First-principles data

r²SCAN run on amorphous indium-gallium oxide (1:2 In:Ga), O atom (bonded to 2 In and 1 Ga; 3.73 Å from the defect) at an O vacancy holding one H (charge -1; as H on metal; the missing O was bonded to 3 In and 1 Ga; nearest metals Ga at 1.8 Å, In at 2.2 Å, In at 2.4 Å, In at 2.7 Å and Ga at 2.8 Å) (remark: not checked against measurements; a learned potential made the glass; metals trap two of the electrons, and in HSE06 such forms are almost never as stable as charge +1; includes a lasting rearrangement of the glass; without the cell's charged background, about 0.2 eV higher per unit of positive charge; with the core hole its sign may differ) finished: initial-state O 1s core-level binding energy shift relative to the O average in the defect-free film = -0.68 eV, initial-state oxygen 1s core-electron binding energy minus that of the same atom without the defect = 0.05 eV
r²SCAN run on amorphous indium-zinc oxide (1:3 In:Zn), O atom (neighbours Zn at 2.02 Å (which has 4 O), Zn at 2.03 Å (4 O), In at 2.20 Å (5 O), In at 2.24 Å (6 O)), quenched structure 6, no defects (remark: not checked against measurements; a learned potential made the glass) finished: initial-state O 1s core-level binding energy shift relative to the O average in the defect-free film = -0.04 eV
r²SCAN run on In2O3 with an amorphous structure, O atom (bonded to 3 In; 3.05 Å from the defect) at an O vacancy (charge +2; the missing O was bonded to 4 In; nearest metals In at 2.1 Å, In at 2.1 Å, In at 2.6 Å, In at 3.0 Å and In at 3.5 Å) (remark: not checked against measurements; a learned potential made the glass; without the cell's charged background, about 0.2 eV higher per unit of positive charge; with the core hole its sign may differ) finished: initial-state O 1s core-level binding energy shift relative to the O average in the defect-free film = 0.04 eV, initial-state oxygen 1s core-electron binding energy minus that of the same atom without the defect = 0.29 eV
r²SCAN run on InGaZnO4 (amorphous, quench rate = 3 K/ps), O atom (bonded to 1 In, 1 Ga and 2 Zn; 2.54 Å from the defect) at an O vacancy (charge +2; the missing O was bonded to 2 Ga and 2 Zn; nearest metals Ga at 2.1 Å, Zn at 2.2 Å, Zn at 2.3 Å, Ga at 2.4 Å and In at 3.4 Å) (remark: not checked against measurements; a learned potential made the glass; without the cell's charged background, about 0.2 eV higher per unit of positive charge; with the core hole its sign may differ) finished: initial-state O 1s core-level binding energy shift relative to the O average in the defect-free film = 0.74 eV, initial-state oxygen 1s core-electron binding energy minus that of the same atom without the defect = 0.65 eV
r²SCAN run on amorphous Ga-Zn oxide (Ga:Zn = 1:1), O atom (bonded to 1 Ga and 3 Zn; 3.52 Å from the defect) at an O vacancy holding two H (charge 0; as two H on metals; the missing O was bonded to 2 Ga and 1 Zn; nearest metals Ga at 1.7 Å, Ga at 2.9 Å, Ga at 3.1 Å, Zn at 3.6 Å and Ga at 3.7 Å) (remark: not checked against measurements; a learned potential made the glass; includes a lasting rearrangement of the glass; with the core hole its sign may differ) finished: initial-state O 1s core-level binding energy shift relative to the O average in the defect-free film = 1.05 eV, initial-state oxygen 1s core-electron binding energy minus that of the same atom without the defect = 0.45 eV
r²SCAN run on amorphous indium-zinc oxide (1:1 In:Zn), O atom (bonded to 3 Zn; to 1 In and 3 Zn without the defect; 2.26 Å from the defect) at an O vacancy (charge +2; the missing O was bonded to 1 In and 2 Zn; nearest metals Zn at 2.0 Å, In at 2.1 Å, Zn at 2.4 Å, Zn at 3.4 Å and Zn at 3.4 Å) (remark: not checked against measurements; a learned potential made the glass; includes a lasting rearrangement of the glass; without the cell's charged background, about 0.2 eV higher per unit of positive charge; with the core hole its sign may differ) finished: initial-state O 1s core-level binding energy shift relative to the O average in the defect-free film = -0.04 eV, initial-state oxygen 1s core-electron binding energy minus that of the same atom without the defect = 0.15 eV
r²SCAN run on amorphous In-Ga-Zn oxide (In:Ga:Zn = 1:2:1), O atom (bonded to 1 In, 1 Ga and 1 Zn; 3.30 Å from the defect) at an O vacancy (charge +2; the missing O was bonded to 1 In, 1 Ga and 1 Zn; nearest metals Zn at 2.5 Å, In at 2.8 Å, Ga at 2.9 Å, Ga at 3.2 Å and Zn at 3.3 Å) (remark: not checked against measurements; a learned potential made the glass; without the cell's charged background, about 0.2 eV higher per unit of positive charge; with the core hole its sign may differ) finished: initial-state O 1s core-level binding energy shift relative to the O average in the defect-free film = 0.07 eV, initial-state oxygen 1s core-electron binding energy minus that of the same atom without the defect = 0.13 eV
r²SCAN run on amorphous indium gallium zinc oxide with an atomic ratio of In:Ga:Zn = 2:1:3, O atom (bonded to 1 In and 3 Zn; to 1 In, 1 Ga and 2 Zn without the defect; 1.92 Å from the defect) at an O vacancy with two H 3.6 and 3.9 Å away (charge +2; as one H on metal and a hydroxyl; the missing O was bonded to 1 In and 3 Zn; the metals nearest to the vacant site are Zn at 1.7 Å, Zn at 2.2 Å, Zn at 2.2 Å, In at 2.5 Å and Zn at 3.0 Å) (remark: not checked against measurements; a learned potential made the glass; without the cell's charged background, about 0.2 eV higher per unit of positive charge; with the core hole its sign may differ) finished: initial-state O 1s core-level binding energy shift relative to the O average in the defect-free film = 0.37 eV, initial-state oxygen 1s core-electron binding energy minus that of the same atom without the defect = 0.90 eV